Computed values

* Σ7 (321)[-111] symmetric tilt grain boundary in L12 Al3Sc: RPBE (remark: not checked against measurements) separation work 1.74 J m⁻²
* Σ31 (651)[-111] symmetric tilt grain boundary in fcc Cu: DFT-PBEsol (remark: not checked against measurements) separation work 3.13 J m⁻²
* the Σ3 (11-1)/(-1-15)[1-10] asymmetric tilt grain boundary in CsCl-type IrAl: DFT-PBEsol (remark: not checked against measurements) separation work 4.45 J m⁻²
* fcc Rh symmetric tilt GB (Σ = 25, GB plane (710), tilt axis [001]): RPBE (remark: not checked against measurements) separation work 3.09 J m⁻²
* the Σ37 (750)[001] symmetric tilt grain boundary in bcc Mo: RPBE (remark: not checked against measurements) separation work 4.10 J m⁻²
* Σ29 (423)[11-2] symmetric tilt grain boundary in bcc W: DFT-PBEsol (remark: not checked against measurements) separation work 5.32 J m⁻²
* Σ67(337)[1-10] symmetric tilt grain boundary of fcc Ir: DFT (r2SCAN) (remark: not checked against measurements; the work of separation may be too high; may not be converged) separation work 4.79 J m⁻²
* symmetric [1-100] tilt GB on the (11-21) plane in hcp Os: DFT-PBEsol (remark: not checked against measurements) separation work 7.61 J m⁻²
* Σ21 (4-21)[11-2] symmetric tilt grain boundary in diamond-cubic Ge: hybrid DFT (HSE06) (remark: not checked against measurements) separation work 1.66 J m⁻²
* the Σ17 (410)[001] symmetric tilt grain boundary in fcc Au: RPBE (remark: not checked against measurements) separation work 1.00 J m⁻²
* the (30-34)[1-210] symmetric tilt grain boundary in hcp Ru: RPBE (remark: not checked against measurements) separation work 4.01 J m⁻²
* (10-14) twin boundary in WC-type MoP: DFT (r2SCAN) (remark: not checked against measurements; a lower structure may exist) separation work 3.43 J m⁻²
* Σ5 (001) twist grain boundary in fcc Al: DFT (r2SCAN) (remark: not checked against measurements) separation work 1.65 J m⁻²
* the Σ37 (743)[-111] symmetric tilt grain boundary in CsCl-type NiAl: RPBE (remark: not checked against measurements; a lower structure may exist; may depend on the cell's size) separation work 2.59 J m⁻²
* Σ5 (310) twin boundary in B20 CoSi: DFT-PBEsol (remark: not checked against measurements) separation work 3.61 J m⁻²
* hcp Ru(0001) / 7.2 Cl atoms per nm² / CsCl-type RuAl(110) junction, bottom layer first, 15 lower to 8 upper surface cells, strain at most 2%, close-packed rows parallel: DFT (r2SCAN) (remark: this method missed its lab check; an idealized interface; the parted faces rebuild; it has moments that may be an artifact; a lower structure may exist) work of separation at the weakest cut 1.89 J m⁻²
* the (112) twin boundary in C54 TiSi2, with a the shortest axis and c the longest: DFT-PBEsol (remark: not checked against measurements) separation work 3.62 J m⁻²
* (101)[010] symmetrical tilt grain boundary in C11b WSi2: DFT-PBEsol (remark: not checked against measurements; the cut leaves faces that lie above the crystal's plain ones) separation work 5.01 J m⁻²
* the Σ59 (553)[1-10] symmetric tilt grain boundary in rock-salt MgO: DFT-PBEsol (remark: not checked against measurements) separation work 2.80 J m⁻²
* the C40 TaSi2(0001) / 6.7 Cl atoms per nm² / C40 TaSi2(0001) junction, listed from the bottom up, close-packed rows parallel: DFT (r2SCAN) (remark: this method missed its lab check; an idealized interface; the parted faces rebuild) work of separation at the weakest cut 0.57 J m⁻²
* Σ35 (513)[11-2] symmetric tilt grain boundary in fcc Ag: DFT (r2SCAN) (remark: not checked against measurements) separation work 1.74 J m⁻²
* the CsCl-type RuAl(110) / 3.2 C atoms per nm² / CsCl-type RuAl(110) junction, listed from the bottom up, close-packed rows parallel: DFT-PBEsol (remark: the same calculation in r2SCAN missed its lab check; an idealized interface; a lower structure may exist) work of separation at the weakest cut 4.53 J m⁻²
* Σ55 (9-52)[11-2] symmetric tilt grain boundary in bcc Nb: RPBE (remark: not checked against measurements) separation work 3.08 J m⁻²
* the (110) twin boundary in monoclinic HfO2: DFT (r2SCAN) (remark: not checked against measurements; a lower structure may exist; the cut leaves faces that lie above the crystal's plain ones) separation work 3.04 J m⁻²